Compound & Space group & Theory & Remark & Enthalpy of mixing ΔH_mix from the I-42d end members Al2PBi and Ga2PBi [meV per atom] \\
\hline
Al3GaP2Bi2 & C2 & rev-vdW-DF2 & doubtful: it includes the strain energy of another functional's geometry & 1.892 \\